Computed values

With r2SCAN, we obtain for NiSc7Cl12 in R-3 a hole effective mass in the ab plane of 12 mₑ and a hole effective mass along the c axis of 11 mₑ.

Calculations on NaRuO2 in C2/m with r2SCAN yield a spontaneous magnetization of 0.27 T and a DOS spin polarization at E_F of -100 %.

With r2SCAN, we obtain for La2Ag2In in Cmmm a G of 21.6 GPa, an E of 57.1 GPa, a Poisson's ratio (μ) of 0.32, a density of 7.56 g cm⁻³, a bulk modulus of 49.9 GPa and a universal anisotropy index A^U of 1.2.

Calculations on SbI3Cl8 in P-1 with r2SCAN+rVV10 yield a ΔH_f of -0.6 eV atom⁻¹.

With r2SCAN, we obtain for Li3Mg2NpS6 in C2/m a m_e* at 2° from a of 3.5 mₑ, a m_e* along b of 8.2 mₑ and a m_e* at 2° from the ab-plane normal of 18 mₑ.

Calculations on ThCr2Si2-type SmIr2Si2 with r2SCAN yield an elastic constant C11 of 330 GPa, an elastic constant C12 of 145 GPa, an elastic constant C13 of 99.6 GPa, an elastic constant C33 of 283 GPa, an elastic constant C44 of 116 GPa and an elastic constant C66 of 154 GPa.

Calculations on La2SiO4Te in Pbcm with r2SCAN yield an incompressibility of 108 GPa.

With r2SCAN, we obtain for Hf3Ni7Si4 in C2/m a calculated bandgap energy of 0.0 eV.

With r2SCAN+U, we obtain for CrNb2O6 in C2/c a density of states effective mass for electrons of 3.7 mₑ, an effective conduction band density of states (300 K) of 1.8e+20 per cm³, a spacing of the two lowest conduction bands in the spin channel of the CBM of 0.01 eV, a hole effective mass of 43 mₑ, a hole DOS mass m_dh of 23 mₑ and an effective density of states in the valence band at room temperature of 2.8e+21 per cm³.

Calculations on Tl2VBr5Cl in I4mm with r2SCAN+U+rVV10 yield a n(Tl 6s) per atom summed over filled states of 2.0, a mean energy of the filled thallium 6s states measured from the valence band edge of -3.44 eV, a n(Tl 6p) per atom summed over filled states of 0.8, a n(V 3d) per atom summed over filled states of 3.4, a mean energy of the filled vanadium 3d states measured from the valence band edge of -2.51 eV and a n(Br 4p) per atom summed over filled states of 5.3.

With r2SCAN, we obtain for Ca4Ga3Sn in Pmm2 an elastic constant C11 of 102 GPa, an elastic constant C12 of 19.9 GPa, an elastic constant C13 of 18.2 GPa, an elastic constant C22 of 62.5 GPa, an elastic constant C23 of 29.1 GPa and an elastic constant C33 of 76.8 GPa.

With HSE06, we obtain for BaLaMn2O5 in P4/mmm a max. abs. magnetic moment per Mn atom (within atomic spheres) of 3.69 Bohr magnetons.